Simulation summary

- HCHO* → HCO* + H* on Rh(111) with 2.5 nm⁻² of preadsorbed N,N'-dimethylacetamidinate, 1.57 nm² cell, Me-amd: N,N'-dimethylacetamidinate: optB88-vdW//rev-vdW-DF2 (remark: the same calculation in rev-vdW-DF2 missed its lab check on clean surfaces' barriers) energy barrier for the surface reaction from the adsorbed initial state 0.19 eV, E_a of the reverse step, with the products adsorbed apart as the reference 0.65 eV
- hydroxylated (1̄11)-oriented monoclinic HfO₂ surface with 2.3 × 10¹⁴ terminal and 2.3 × 10¹⁴ bridging OH per cm², band of the bend of OH bonded to two Hf (the 3rd highest in wavenumber of 3 such; one mode per cell) at the reacting site before the step O-H* + O-HfCl3* → (O)2HfCl2* + HCl (earlier: HfCl4 binds at O-H and loses Cl as HCl), 1.3 nm² cell: rev-vdW-DF2 (remark: not checked against measurements) integrated IR absorption intensity per cell, polarised along the surface normal 64 km/mol
- CH₃CH(CH₃)OH* → CH₃C(CH₃)OH* + H* step on the (0001) facet of Ru precovered with 2.9 TMM per nm², 1.02 nm² cell, tmm: trimethylenemethane: harmonic transition-state theory on r²SCAN+rVV10//rev-vdW-DF2 (remark: the same calculation in rev-vdW-DF2 missed its lab check on clean surfaces' barriers; may be too fast, as any rise to the separated fragments isn't counted) log10 k_fwd (s⁻¹) at 200 °C -0.1, log10 k_fwd (s⁻¹) at 300 °C 1.7, log10 k_fwd (s⁻¹) at 400 °C 3.0, base-10 logarithm of the reaction probability per incident gas molecule at 300 °C, if not blocked by the layer -10.8
- clean a-Al₂O₃ slab, Cl atom (in Cl3Zr; bonded to Zr; one of 2 alike) of reacted ZrCl4 (split into Cl3Zr (on Al and O) and Cl (on Al)), coverage 0.90 per nm²: r²SCAN on r²SCAN+rVV10 geometries (remark: one small patch, and a learned potential made the glass; other products may be lower) net Bader charge of the chlorine atom in the ground state -0.61 e, Bader charge on Cl in the core-hole state, including the charge of the hole 0.09 e, increase in the adsorbate's Bader electron population with the core hole (an overestimate of the charge transfer) 0.17, spread of the Cl 2p3/2 initial-state shifts across like atoms (highest minus lowest) 0.31 eV
- wurtzite AlN [P6₃mc, No. 186], substitutional magnesium on the aluminum site next to substitutional zirconium on the aluminum site, charge +1, spin 1/2, about Cs symmetry, nucleus: Zr with 5 N at 2.03 to 2.91 Å, part of the defect, 5.03 Å from the atom with the most spin: r²SCAN on HSE06 geometries (remark: the isotropic part is numerically unsure by about 3 MHz; rough, as it's sensitive to the k-mesh; the isotropic part lacks core polarization; in a test radical the isotropic part was over 25% off the all-electron value) isotropic component of the ⁹¹Zr hyperfine tensor -5.25 MHz
- c-In₂O₃, substitutional magnesium on the indium site next to substitutional magnesium on the indium site, charge -1, spin 1/2, on the In site with 6 O at a mean 2.18 Å and the In site with 6 O at a mean 2.19 Å, about C1 symmetry, nucleus: In with 5 O at 2.11 to 2.20 Å, 2.56 Å from the atom with the most spin: r²SCAN on HSE06 geometries (remark: this charge is never the stable one) C_Q(¹¹⁵In) 116 MHz, spin density integrated over the atom's Voronoi cell -0.004 electrons
- α-cristobalite SiO₂(101) with 2.4 OSiMe3 and 2.4 OH per nm², one impact of a neutral 50 eV Ar atom, incident along the normal, on a line that passes 1.79 Å from H 0.4 Å above the top and 1.19 Å from H 0.1 Å below the top, slab at 0 K, depths below the host's highest atom, negative above it: r²SCAN molecular dynamics (remark: the slab is thin for this impact; one trajectory, not a mean) projectile depth position (t = 26.5 fs) 0.83 Å, projectile depth position (t = 30.9 fs) 1.48 Å, projectile depth position (t = 43.6 fs) 3.07 Å, projectile depth position (t = 50.5 fs) 3.40 Å, projectile depth position (t = 138.5 fs) 4.82 Å, projectile depth position (t = 260.4 fs) 5.36 Å
- MgAl₂O₄ (amorphous), one Ar atom: rev-vdW-DF2 on r²SCAN+rVV10 geometries (remark: not checked against measurements; a learned potential made the glass) median lowest-site insertion energy E_ins (5 cells, free-gas reference, negative = bound) 1.52 eV
- interstitial Cl in amorphous In-Ga oxide (In:Ga = 1:2), mean over sites, Fermi level at the conduction band minimum, against ½Cl2: DD-PBE0 (remark: a learned potential made the glass; not checked against measurements) E_form, charge state -1 -1.05 eV
- the reaction Mo(PhMe)2(g) + 20 CH3CH(CH3)OH(g) → Mo(s) + 20 CH3C(CH3)O(g) + 14 CH4(g): ωB97M-V with measured sublimation enthalpies (remark: this method missed its lab check) reaction enthalpy ΔH at T = 298 K -2.26 eV
- β-Si3N4(10-10) with 4.5 NH2 and 4.5 NH per nm², C atom (bonded to 3 H and Ga; C-Ga 1.99 Å) of intact adsorbed GaMe3, coverage 0.76 per nm²: r²SCAN+rVV10 d_C-H 1.09 Å, z − z(top heavy atom of the adsorbate-free surface) 3.0 Å
- H/Ge(110) at a coverage of one H on every top-layer Ge atom, etch step (*Ge)(*GeH)2Ge(OH) + HF(g) → (*GeH)2GeF(OH) + *GeH (HF breaking the Ge-Ge back bond), 1.36 nm² cell: RPBE//r²SCAN+rVV10 (remark: r2SCAN+rVV10 missed its lab check on barriers) forward barrier from the adsorbed state 1.78 eV, E(TS) − E(separated reactants) 1.47 eV, back-reaction barrier 1.35 eV
- P_Ru at the Σ3 (112)[11̄0] STGB in CsCl-type RuAl, substituting for Ru 1.3 Å from the boundary plane, one solute atom per 0.87 nm²: r2SCAN (remark: not checked against measurements; the host has moments that may be an artifact) energy change on moving the solute from a substitutional site in bulk RuAl to the segregation site -0.93 eV
- [CH₃][N]1[Si]2[N]([CH₃])[C]12[CH₃]* → cyclo[C(CH₃)N(CH₃)SiN(CH₃)]* on cobalt (0001): RPBE//rev-vdW-DF2 (remark: an earlier saddle may be higher; further bonds break past the saddle) energy barrier for the surface reaction from the adsorbed initial state 1.71 eV
- 2H-MoS2 [P63/mmc], interstitial H, net spin 1 μB at charge 0 and 0 μB at charge -1: HISS (remark: one charge would lose its carrier to a band; such values missed their lab check) emission FWHM at 0 K for hole capture in charge state -1 0.10 eV
- gas-phase dissociative electron attachment e⁻ + LaH(NEtMe)2 → LaH(NEtMe)⁻ + NEtMe: PBE0-D3(BJ)//ωB97X-D3(BJ) (remark: not checked against measurements) thermodynamic threshold energy at 0 K 2.84 eV
- MgO [Fm3̄m, No. 225], carbon interstitial defect, charge +4: HSE06 diagonal element of the isotropic on-site force-constant matrix of C 44.0 eV/Å²
- Na-alloyed KTaO₃ perovskite with 4 Na on the K sublattice per 8 formula units, one quasi-random cell, stress-free: PBEsol (remark: not checked against measurements) ΔE_f w.r.t. 0.5 KTaO₃ + 0.5 NaTaO₃ (both perovskite) 45.9 meV per formula unit
- C [Fd-3m], Al on C's site next to B on C's site, charge 0, atom: C with 3 C at 1.50 to 1.52 Å and 1 Al at 1.78 Å, 1.8 Å from the defect: PBEsol ΔSCF on r²SCAN geometries (remark: such values missed their lab check; one k-point can split like atoms by about 0.3 eV) C 1s core-level shift relative to the perfect crystal -2.08 eV
- the reaction Ir(cod)(Cp)* → Ir(cyclo[CCH2CH2CHCHCH2CH2CH])(Cp)* + H* on Ir(100), cod: 1,5-cyclooctadiene: RPBE//rev-vdW-DF2 energy barrier for the surface reaction from the adsorbed initial state 1.08 eV, transition-state energy referenced to the vapor-phase reactant 1.02 eV
- tetragonal SrTiO3 [I4/mcm], Ni on Ti's site, charge -1, spin 1/2, about C1 symmetry, nucleus: Ti with 6 O at 1.84 to 2.04 Å, 3.88 Å from the atom with the most spin, mean of 2 alike: HSE06 (remark: not checked against measurements; some of the distortion may be the host's own) ⁴⁷Ti quadrupolar coupling constant -17.4 MHz, asymmetry parameter of the electric-field-gradient (EFG) tensor 0.24
- single Hf adatom at a triangular-microfacet step edge (B step) on the (111) face of Ag: transition-state theory on r²SCAN+rVV10 (remark: this method missed its lab check on barriers; a lower route may have been missed; the adatom is metastable, as it's lower once it enters or rearranges the surface; the prefactor is assumed, and may be tenfold off; only a scale, as the barrier is under 3 kT) k_ex,down per path (T = 25 °C) 1.2e+11 s⁻¹, k_ex,down per path (T = 100 °C) 1.9e+11 s⁻¹, k_ex,down per path (T = 250 °C) 3.4e+11 s⁻¹, k_ex,down per path (T = 400 °C) 4.6e+11 s⁻¹
- Nb2N [P-31m], Bi migration by the vacancy mechanism, on Nb's site, paired with a vacancy of Nb, rich limits set by the pure elements or spontaneous vacancies, ignoring other compounds: RPBE on r²SCAN geometries (remark: the same calculation in r2SCAN missed its lab check; diffusion in real samples may be far faster) activation energy of diffusion with equilibrium vacancies, Nb-rich 5.10 eV, activation energy of diffusion with equilibrium vacancies, N-rich 3.89 eV
- zinc-blende GaSb [F4̄3m, No. 216], substitutional scandium on the gallium site, in its lowest form at each charge: r2SCAN (remark: not checked against measurements) relaxation volume in charge state 0 15.4 Å^3, dE_f/dε for biaxial strain in the (001) plane, tension positive, q = 0 -59 meV/%, strain derivative of the defect formation energy under uniaxial tension along [110], charge state 0 -29 meV/%
- ordered Hf₀.₅Zr₀.₅O₂ [Pc, No. 7], substitutional aluminum on the zirconium site next to a missing oxygen atom, polar orthorhombic phase, Hf and Zr in alternate (001) planes, charge 0, spin 1/2, on the O site with 2 Hf and 2 Zr at a mean 2.19 Å, about C1 symmetry, nucleus: Zr with 6 O at 2.04 to 2.24 Å, with the most spin: HSE06 (remark: hardly checked against measurements for such a metal; the orbital term is left out, and may be large; the isotropic part lacks core polarization) anisotropic component (A∥ − A_iso)/2 of the ⁹¹Zr hyperfine tensor -13.4 MHz
- polar orthorhombic Hf₀.₅Zr₀.₅O₂ (space group 29) with cation-site Sr at 3.12% and compensating O vacancies on 1.56% of the O sublattice, (001) film at +1% biaxial strain, one quasi-random Zr16Hf15SrO63 cell, uniform polarization reversal with the polar and spacer layers swapping roles: r²SCAN+rVV10 mean anion shift relative to the cation sublattice 0.517 Å, path-averaged Z* per anion -1.92 e
- bare NiAl(110), ordered monolayer of the carboxylic acid C12H25NO2 (R-COOH → RCOO* + ½ H2, R = 11-aminoundecyl), 4.33 molecules per nm², 1 per cell: BEEF-vdW on rev-vdW-DF2 geometries (remark: this kind of calculation missed its lab check; such changes were mostly too negative) change in work function after coating (Δφ) -2.48 eV
- Si(100)-(2×1), with one H on each dimer atom, band of the C-C stretch of CH bonded to two C (mixed with the bend of CH bonded to two C; the 3rd highest in wavenumber of 4 such; one mode per cell) at the reacting site after the step Si-H* + SiPh(OMe)3 → Si-SiPh(OMe)2* + MeOH, 1.2 nm² cell: rev-vdW-DF2 (remark: not checked against measurements; the product may have lower forms) integrated IR absorption intensity per cell, polarised along the surface normal 0.3 km/mol
- SiMe3(NMe2) adsorbed on bare 4H-SiC(11-20), coverage 0.93 per nm², reacted: split into SiC4H12N (on C and Si) and CH3 (on Si), 1 Si-C bond opened: rev-vdW-DF2//r²SCAN+rVV10 (remark: the same calculation in r2SCAN+rVV10 missed its lab check; other products may be lower) reactive adsorption energy relative to the gas-phase molecule (negative = exothermic) -3.97 eV
- dangling bond on an As atom bonded to two Ga and one As, near the interface of Al₂O₃ deposited on the As-terminated GaAs(001) surface, 1.2 Å into the GaAs from interface 1, the upper As-terminated (001) face of GaAs against Al2O3, total charge 0, reaction: As• + HF → As-F + H: LC-ωPBE (remark: one path at one site in one model; the dangling bond's spin starts on another atom; the released atom ends up bonded, not free; an end point may not be fully relaxed; the path dips below its end; not checked against measurements) energy of the reaction-path end point relative to the neutral dangling bond and HF at infinite separation 0.69 eV
- an adatom of Y on free-standing monolayer 1T-PtSe2: HSE06 (remark: the same atoms are lower as another defect; such sites, shapes and spins missed their lab check) minimum Y–Se distance for defect charge -1 2.59 Å, Bader partial charge on the Y atom, cell charge -1 1.84 e